Simulation summary

crystal & space group & system & functional & magnetic moment [μ_B/atom] \\
\hline
L10 NiFe & P4/mmm & (110) surface, 7.0 Å film & DFT (PBE) & 1.68 \\
orthorhombic MnP & Pnma & (001) surface, 11.7 Å film & rVV10 & 0.84 \\